DFT results

When Tl_In in Ti₅In₂ intermetallic (C2/m) (1 in 8) is calculated with GAM, the density of states within about 0.4 eV of the Fermi level is 1.182 states/eV per atom.
We ran r2SCAN+rVV10 on La3Rh18GaSi11 (C2) and found that its density of states within about 0.4 eV of the Fermi level is 0.353 states/eV per atom.
We ran r2SCAN+rVV10 on CoAlSi (P21/m) (remark: doubtful: the average over energy may be far from the value at the Fermi level itself, and can even change the other way) and found that its density of states within about 0.4 eV of the Fermi level is 0.424 states/eV per atom.
When GeRu₂SiZr (I4mm) is calculated with PBEsol, the density of states within about 0.4 eV of the Fermi level is 0.484 states/eV per atom, the shear modulus (Hill average) is 70.96 GPa, the Young's modulus (Hill average) is 189.6 GPa, the highest zone-centre vibration of the computed cell is 437.7 cm⁻¹, the energy of mixing from ZrRu2Si2 and ZrRu2Ge2 in the I4/mmm structure is -6.627 meV/atom and the Poisson's ratio (Hill average) is 0.336.